Simulation summary

When Cl substituting for N in Hf2CN (P4/mmm) (1 in 8) is calculated with LDA, the density of states within about 0.4 eV of the Fermi level is 0.237 states/eV per atom. We ran SevenNet-l3i5+D3(BJ) (machine-learned potential) on ordered In₀.₂₅Ga₀.₇₅As₀.₇₅Sb₀.₂₅ (Cm) and found that its energy of formation is -0.21 eV/atom. We ran PBEsol on a boron atom occupying a carbon lattice site (B_{C}) in SiC (I4̄m2) (biaxial ε∥ = +1% on (001), doping level 1/27) and found that its lattice constant a is 3.113 Å, its lattice constant c is 4.344 Å, its mean distance from the doped site to its 4 nearest neighbours is 1.943 Å and its change in volume per atom is 0.377 %. When an iodine atom occupying a sulfur lattice site (I_{S}) (site 3 of 4) in ordered In₀.₂₅Ga₀.₇₅S (P3m1) (1 out of 16) is calculated with r2SCAN+D3(BJ), the net spin moment of the cell is 0.998 μB and the largest spin moment on one atom is 0.090 μB.